Computed values

compound, symmetry, functional, incompressibility [GPa], lab value
ZrNiSi, Pnma, r²SCAN+rVV10, 177, -
Sr7Cu16VO24, P1, r²SCAN+U, 101, -
Tb3GaTe2, Immm, r²SCAN+rVV10, 64, -
hcp elemental magnesium, -, r²SCAN, 40, bulk modulus = 35.6 GPa (polycrystal)